At the DFT (r2SCAN) level, the 193Ir Mössbauer resonance in tetragonal Fe₅Ir (P4/mmm) shows a δIS (Ir, rel. to Ir metal) of 0.23 mm/s.

At the DFT (r2SCAN) level, the 193Ir Mössbauer resonance in rhombohedral KBa₃IrO₆ (R3̄c) shows a δIS (Ir, rel. to Ir metal) of -0.14 mm/s.

At the DFT (r2SCAN) level, the 193Ir Mössbauer resonance in tetragonal TiCoIrGe (I4̄m2) shows a δIS (Ir, rel. to Ir metal) of 0.38 mm/s.

At the DFT (r2SCAN) level, the 193Ir Mössbauer resonance in monoclinic BiIrO₄ (C2/c) shows a δIS (Ir, rel. to Ir metal) of -0.24 mm/s.

At the DFT (r2SCAN) level, the 193Ir Mössbauer spectrum of Ti6IrGa5 (Immm) shows a δIS (Ir, rel. to Ir metal) of 1.26 mm/s.

At the DFT (r2SCAN) level, the 193Ir Mössbauer spectrum of V4Cr3Ir (P4/mmm) shows a δIS (Ir, rel. to Ir metal) of 2.14 mm/s.

At the DFT (r2SCAN) level, the 193Ir Mössbauer spectrum of Li4RhIrO6 (C2) shows a δIS (Ir, rel. to Ir metal) of -0.35 mm/s.

According to DFT (r2SCAN), the 193Ir Mössbauer resonance in orthorhombic W₂Ir₂PtB₅ (Imm2) has a δIS (Ir, rel. to Ir metal) of -0.17 mm/s.

According to DFT (r2SCAN), the 193Ir Mössbauer spectrum of La4Ir2Sn3Ge2 (C2/m) has a δIS (Ir, rel. to Ir metal) of 0.04 mm/s.

According to DFT (r2SCAN), the 193Ir Mössbauer resonance in orthorhombic Ce₃Ir₂Cu₂Si₄ (Immm) has a δIS (Ir, rel. to Ir metal) of 0.06 mm/s.

At the DFT (r2SCAN) level, the 193Ir Mössbauer resonance in tetragonal BaCoIrP₂ (I4̄m2) shows a δIS (Ir, rel. to Ir metal) of 0.24 mm/s.

At the DFT (r2SCAN) level, the 193Ir Mössbauer resonance in cubic MgTaRhIr (F4̄3m) shows a δIS (Ir, rel. to Ir metal) of 1.23 mm/s and a ΔEQ(Ir) of 0.00 mm/s.

At the DFT (r2SCAN) level, the 193Ir Mössbauer resonance in orthorhombic ScIrAl₂ (Cmcm) shows a δIS (Ir, rel. to Ir metal) of 1.38 mm/s.

According to DFT (r2SCAN), the 193Ir Mössbauer resonance in orthorhombic Ca₃Ir₂Si₃ (Cmcm) has a δIS (Ir, rel. to Ir metal) of 1.22 mm/s.

According to DFT (r2SCAN), the 193Ir Mössbauer resonance in cubic Ir₆Al₂B (Fm3̄m) has a δIS (Ir, rel. to Ir metal) of -0.29 mm/s.

According to DFT (r2SCAN), the 193Ir Mössbauer resonance in monoclinic Ba₄IrAg₂ (C2/m) has a δIS (Ir, rel. to Ir metal) of 3.17 mm/s.

According to DFT (r2SCAN), the 193Ir Mössbauer resonance in monoclinic IrSe₂F (C2/m) has a δIS (Ir, rel. to Ir metal) of -0.94 mm/s.

At the r2SCAN+rVV10 level, the 193Ir Mössbauer resonance in monoclinic iridium(IV) iodide (C2/m) shows a δIS (Ir, rel. to Ir metal) of -1.45 mm/s.

At the DFT (r2SCAN) level, the 193Ir Mössbauer resonance in hexagonal LuIr₃B₂ (P6/mmm) shows a δIS (Ir, rel. to Ir metal) of -0.01 mm/s.

At the DFT (r2SCAN) level, the 193Ir Mössbauer resonance in cubic FeIrP (F4̄3m) shows a δIS (Ir, rel. to Ir metal) of -0.20 mm/s.

At the DFT (r2SCAN) level, the 193Ir Mössbauer resonance in tetragonal FeIrPd (P4/nmm) shows a δIS (Ir, rel. to Ir metal) of 0.26 mm/s.

According to DFT (r2SCAN), the 193Ir Mössbauer resonance in cubic KSrIrH₆ (F4̄3m) has a δIS (Ir, rel. to Ir metal) of 0.35 mm/s and a ΔEQ(Ir) of 0.00 mm/s.

According to DFT (r2SCAN), the 193Ir Mössbauer spectrum of La2Ir2Al (Cmce) has a δIS (Ir, rel. to Ir metal) of 1.47 mm/s.

At the DFT (r2SCAN) level, the 193Ir Mössbauer resonance in monoclinic CaIrF₆ (C2/m) shows a δIS (Ir, rel. to Ir metal) of -1.76 mm/s.